Computed values

At the ωB97M-V//r2SCAN+rVV10 level, the reaction O-HfCl3* + H2O → O-HfCl2(OH)* + HCl (co-reactant's ligand exchange; following O-H* + HfCl4 → O-HfCl3* + HCl; the grafted Hf is bonded to one O and one OH of the surface) on silanol-terminated SiO2(101) in the α-cristobalite structure, αOH = 4.9 OH/nm² (single silanols only) (A = 1.63 nm² per surface cell) (remark: not checked against measurements) shows an adsorption energy before reaction (negative if bound) of -1.01 eV, a reaction energy ΔE, separated reactants → separated products of 0.28 eV, an E_rxn at the most stable site found (separated products vs. separated reactants) of 0.24 eV, an energy of the adsorbed products relative to the separated reactants, before desorption of 0.00 eV and a ΔE_des of the gaseous product of 0.28 eV. According to RPBE//r2SCAN+rVV10, the removal of one surface atom as ZnBr2(g) on hydroxylated wurtzite ZnO(0001) with 5.6 bridging OH per nm², after replacing 3.7 OH per nm² by Br (surface area of 1.08 nm² per cell) (remark: not checked against measurements; an upper bound; the polar slab has an unscreened field) has an E_rem, lowest value among the sites found, any ligands sourced from the surface of 2.37 eV. At the DD-r2SCAN level, Pd on Si's site in beta-Si3N4 [P63/m] (in its lowest form at each charge) (remark: the spin is unsure; not checked against measurements) shows an acceptor ionization energy (0/-1) of 1.82 eV, a linear pressure coefficient of ε(0/-1) − E_VBM of 25 meV/GPa and a pressure coefficient of EC − ε(0/-1) of -11 meV/GPa. At the ωB97M-V//ωB97X-D3(BJ) level, gaseous iPrOH (name: isopropanol) shows a ΔE_relax (cation, neutral geometry → cation geometry) of -0.46 eV. At the rev-vdW-DF2 level, an ordered monolayer of the alkyne C10H18 (R-C≡CH → RCC* + ½ H2, R = octyl) on bare Cu(111) (5.21 molecules per nm², 2 per cell) (remark: this kind of calculation missed its lab check; such changes were mostly too negative) shows an overlayer-induced change in work function ΔW of -1.95 eV. At the r2SCAN-D4//ωB97X-D3(BJ) level, the dissociative attachment process e + HfHF → F⁻ + HfH in the gas phase (remark: not checked against measurements) shows a thermodynamic threshold energy at 0 K of 3.62 eV. According to r2SCAN, Er on the In site in monoclinic ordered In0.125Al0.875N [No. 8] (alloy with ordered site occupancies) has a net atomic charge of Er from Bader analysis, defect charge state 0 of 1.87 e. According to rev-vdW-DF2//r2SCAN+rVV10, the reaction HfI4 → HfI4* (between the inhibitors) at a full inhibitor layer of pyridine (bound by pyridine → C5H4N* + ½ H2; 4.7 per nm²), less one molecule per cell, on clean tungsten (110) surface (A = 1.48 nm² per cell) (remark: not checked against measurements; the inhibitors move aside, over an unknown barrier; the top may be a constrained point on the way into the layer) has a ΔE‡ relative to the separated reactants of -0.76 eV and an activation barrier from the adsorbed state of 0.16 eV. At the rev-vdW-DF2//r2SCAN+rVV10 level, the etch reaction SnF4(s) + 4 Hhfac(g) → Sn(hfac)4(g) + 4 HF(g) of SnF4 in its bulk form [I4/mmm] (remark: only r2SCAN+rVV10 has a lab check's verdict) shows an overall reaction energy, normalised to the number of atoms removed of 1.43 eV. According to r2SCAN-D4/SMD//B3LYP-D4, the aqueous reaction CH3C(O)OOH + H14F2Si10 (SMILES F[Si]1(F)[SiH]2[SiH2][SiH]3[SiH2][SiH]([SiH2]2)[SiH2][SiH]1[SiH2]3) → CH3COOH + H14F2OSi10 (SMILES F[Si]1(F)O[SiH]2[SiH2][SiH]3[SiH2][SiH]([SiH2]2)[SiH2][SiH]1[SiH2]3) (1 M undissociated species in pure water, implicit solvent only) (remark: checked against only a few measurements) has a reaction Gibbs energy ΔrG at 25 °C of -503.0 kJ mol⁻¹. At the LAK ΔSCF on r2SCAN geometries level, a Ga atom (with a share of the trapped electrons; neighbours O at 1.88, 1.88, 1.90, 2.07 and 2.09 Å; nearest metal In at 2.93 Å; 2.24 Å from the defect) at an O vacancy (charge 0; the missing O was bonded to 3 In and 1 Ga; nearest metals In at 1.7 Å, In at 2.2 Å, Ga at 2.2 Å, In at 2.3 Å and Ga at 3.5 Å) in amorphous InGaZnO4 (remark: not checked against measurements; a learned potential made the glass; it may ionize in a larger cell) shows a Ga 2p core-level shift (CLS) from the mean Ga binding energy in the pristine film of -0.36 eV. At the transition-state theory on HSE06-D3(BJ)//r2SCAN+rVV10 level, the reaction O-[C5H13O2Si]* + MoO2Cl2 → O-MoO2Cl* + [C5H13O2Si]Cl* at a full inhibitor layer of trimethoxy(propyl)silane (bound by Si(nPr)(OMe)3 + H* → SiC5H13O2* + CH4O; 2.3 per nm²), less one molecule per cell, on hydroxylated m-ZrO2(-111) with 4.5 × 10¹⁴ bridging OH/cm² (lateral cell area 1.33 nm², under 10 Pa of gas) (remark: not checked against measurements; with estimated vibrations) shows a base-10 logarithm of the unimolecular rate constant from the adsorbed state in s⁻¹ at 400 °C of -4.2. At the r2SCAN level, the Na_i defect in HfZrO4 (hafnium zirconium oxide) [Pc, No. 7] (ordered phase of the alloy, lowest-energy point on the hopping path) (remark: a rival form or path lies close; not checked against measurements) shows a lowest eigenvalue of the elastic dipole tensor in charge state +1, with the Fermi level at the VBM (positive for lattice expansion) of 13.3 eV, a middle principal elastic dipole moment at charge +1, Fermi level at VBM (sign convention: positive expands the crystal) of 13.5 eV and a largest principal value of the elastic dipole tensor in charge state +1 with the Fermi level at the VBM (positive for lattice expansion) of 19.9 eV. According to r2SCAN+rVV10//rev-vdW-DF2, cyclo[C(CH(CH3)2)CH2CH2CH(CH3)CHCH]* on Ru(10-15) (remark: the same calculation in rev-vdW-DF2 missed its lab check) has an E_form using CH4 gas and H2 gas as references of 5.86 eV. At the scalar-relativistic r2SCAN level, an isolated pair of neutral Y and Rh atoms (lowest electronic state found, spin-unrestricted) shows a S² expectation value at an internuclear distance of 1.3 Å of 0.06, a S² expectation value at an internuclear distance of 1.4 Å of 0.18, a S² expectation value at an internuclear distance of 1.5 Å of 0.23, a S² expectation value at an internuclear distance of 1.6 Å of 0.22, a S² expectation value at an internuclear distance of 1.8 Å of 0.00 and a S² expectation value at an internuclear distance of 2 Å of 0.00. According to PBEsol, ZrO2:Ce (Pca2₁, Ce on 12.5% of cation sites) (coherently strained (001) film, 0% biaxial, disorder represented by one Zr28Ce4O64 quasirandom cell, single ferroelectric domain, 1-axis long, 3-axis parallel to the fluorite-referenced polarization) (remark: not checked against measurements) has a d33,f along the film normal of -4.63 pm/V. At the r2SCAN-D4//PBE0-D3(BJ) level, the gas-phase reaction GaCl → Ga + Cl (remark: not checked against measurements) shows a bond dissociation enthalpy at 298 K of 465.5 kJ mol⁻¹. According to RPBE//rev-vdW-DF2, SiHN(CH3)2(ads) → N(CH3)2(ads) + SiH(ads) on NiSi2(111) with Si termination has an activation energy from the adsorbed reactant of 0.34 eV. At the transition-state theory on r2SCAN-D4//PBE0-D3(BJ) level, the gas-phase reaction TaEt5 + H2S → TaEt4(SH) + C2H6 (remark: not checked against measurements; the barrier from the reactants' complex may be much higher) shows a log10 of the pseudo-first-order rate constant in s⁻¹ at 100 Pa of co-reactant and 200 °C of -0.8, a log10 of the pseudo-first-order rate constant in s⁻¹ at 100 Pa of co-reactant and 300 °C of -0.4 and a log10 of the pseudo-first-order rate constant in s⁻¹ at 100 Pa of co-reactant and 400 °C of -0.1. According to PBEsol (partly with r2SCAN force constants) + T-matrix and Boltzmann transport, the As_Ga defect in GaP (gallium phosphide) (electrically neutral, 1x10^20 defects/cc) (remark: the same calculation in r2SCAN missed its lab check; from a small supercell, whose images affect the defect strongly; the force constants are rough) has a thermal conductivity (lattice part, 200 K) of 36.9 W m⁻¹ K⁻¹, a thermal conductivity (lattice part, 400 K) of 21.5 W m⁻¹ K⁻¹ and a thermal conductivity (lattice part, 600 K) of 15.5 W m⁻¹ K⁻¹. According to HSE06, the Zr_Hf defect in monoclinic HfO2 (charge -1, spin 1/2, about C1 symmetry, nucleus: Zr with 7 O at 2.11 to 2.30 Å, part of the defect and with the most spin) has a net spin within the atom's Voronoi cell of 0.440 electrons, a s contribution to the site's PAW-sphere spin magnetisation of 0.033 electrons, an integrated p spin density inside the atomic PAW sphere of -0.001 electrons, an atomic d spin population ρd (PAW sphere) of 0.332 electrons and a f-orbital spin population in the atom's PAW sphere of 0.001 electrons. At the HSE06 level, the Br_O defect in corundum (Al2O3) (total magnetization (μB): 0 for q = +1, 1 for q = 0) (remark: one charge is never the lowest (negative U); one vibration describes it poorly; such values missed their lab check) shows a Huang–Rhys S of the final charge state +1 after a vertical transition at the geometry of charge state 0 of 73, an effective phonon energy ħΩ in charge state +1, along the +1/0 configuration coordinate of 39 meV, an effective phonon energy ħΩ in charge state 0, along the +1/0 configuration coordinate of 34 meV and a 0 K emission peak width (FWHM) for capture of a VBM hole by the 0 charge state of 0.67 eV. At the LDA level, wurtzite-type Al0.75Sc0.25N doped with zinc on 2.08% of the cation sites and oxygen on 2.08% of the anion sites (zero pressure, one Al35Sc12ZnN47O SQS) shows a static dielectric tensor component ε11 = ε22 at constant strain (3 ∥ c) of 9.47 and a κ33 (static, fixed strain) of 12.53. According to CCSD(T)//ωB97X-D3(BJ), the gas-phase dissociative electron attachment e⁻ + SiH2(tBu) → SiH(tBu)⁻ + H (remark: not checked against measurements) has a thermodynamic threshold energy at 0 K of 1.94 eV. According to B2GP-PLYP-D3(BJ)//ωB97X-D3(BJ), the reaction HfCl3(OSiH3)(g) + e⁻ → HfCl2(OSiH3)⁺(g) + Cl(g) + 2e⁻ (remark: not checked against measurements) has a thermodynamic threshold energy at 0 K of 12.56 eV. According to r2SCAN, Zn on Si's site next to interstitial Li in diamond cubic Si [Fd-3m] (charge -1) (remark: such values missed their lab check; one k-point can split like atoms by about 0.3 eV; the frozen core may make Si's shifts 10 to 20% too large) has a mean initial-state Si 2p binding energy shift of 3 atoms at 2.2 Å from the defect centre, relative to the pristine crystal of -0.80 eV, a mean initial-state Si 2p binding energy shift of 3 atoms at 3.1 Å from the defect centre, relative to the pristine crystal of -0.17 eV, a Si 2p XPS binding energy shift from the pristine host (initial-state approximation, one atom 3.5 Å away from the defect center) of -0.99 eV, a Si 2p XPS binding energy shift from the pristine host (initial-state approximation, one atom 3.6 Å away from the defect center) of -0.08 eV, a mean initial-state Si 2p binding energy shift of 2 atoms at 3.7 Å from the defect centre, relative to the pristine crystal of -0.09 eV and a Si 2p XPS binding energy shift from the pristine host (initial-state approximation, one atom 4.0 Å away from the defect center) of -0.36 eV. According to transition-state theory on RPBE-D3(0) on rev-vdW-DF2 geometries, a defect-free freestanding 1H-TaS2 monolayer with one He atom on it (remark: not checked against measurements; rough, by a factor of ten or more; no tunnelling) has a decadic logarithm of the sheet penetration rate (s⁻¹ per opening, from free gas at 1 bar, 25 °C) of -52.3 and a decadic logarithm of the sheet penetration rate (s⁻¹ per opening, from free gas at 1 bar, 400 °C) of -19.4. According to r2SCAN, a Zn atom (bonded to 4 O; 3.38 Å from the defect) at interstitial H (charge -1; as a hydroxyl; nearest metals Zn at 2.4 Å, Ga at 2.5 Å, Zn at 3.0 Å, In at 3.2 Å and Ga at 3.3 Å) in amorphous In-Ga-Zn-O (In:Ga:Zn = 4:2:3) (remark: not checked against measurements; a learned potential made the glass; it may ionize in a larger cell; metals trap two of the electrons, and in HSE06 such forms are almost never as stable as charge +1; includes a lasting rearrangement of the glass; without the cell's charged background, about 0.2 eV higher per unit of positive charge; with the core hole its sign may differ) has a Zn 1s binding energy shift in the initial-state approximation, relative to the Zn mean in the pristine film of -0.33 eV and an initial-state Zn 1s core-level binding energy shift relative to the same atom in the defect-free structure of -0.14 eV. At the RPBE on rescaled rev-vdW-DF2 geometries level, subsurface interstitial H under the Si-terminated C54-TiSi2(111) surface (axes a < b < c, 1.5 H atoms/nm², most stable site up to 2.15 Å deep) (remark: the same calculation in rev-vdW-DF2 missed its lab check on pure metals; the clean surface is partly reconstructed) shows a reaction energy ΔE for 1/2 H2(g) → absorbed H (ΔE < 0 exothermic) of 0.62 eV and an energy with respect to surface-adsorbed H of 0.77 eV. At the PBEsol on rescaled r2SCAN geometries level, a free-standing 0.78 nm diameter [001] nanowire of TiAl [P4/mmm] (indices of the four-atom cell, 12 atoms per repeat, as Al6Ti6) shows a max. site magnetic moment of 1.01 μ_B, a lowest signed atom-resolved magnetic moment (positive along the largest moment) of -1.01 μ_B and a Σμ_i over all atoms in the 12-atom cell of 0.00 μ_B. According to HSE06 on r2SCAN geometries, a Zn atom (bonded to 4 O; 3.79 Å from the defect) at interstitial H (charge -1; as H on metal; nearest metals Zn at 1.7 Å, Zn at 1.7 Å, Zn at 1.8 Å, Zn at 2.8 Å and In at 3.2 Å) in amorphous In-Zn oxide (In:Zn = 1:2) (remark: such values missed their lab check; a learned potential made the glass; it may ionize in a larger cell; usually not the lowest form at this charge; the sign means little, as η is near 1) has a C_Q(⁶⁷Zn) of 19.8 MHz. According to r2SCAN + T-matrix, Pt on C's site in 3C-SiC [F-43m] (charge +1, 1 unpaired electron) (remark: not checked against measurements; the defect's scattering is probably a little low; a weak resonance can come from the cell's size; leaves out scattering by the defect's spin or reorientation) has a phonon frequency at the scattering resonance of 2.6 THz.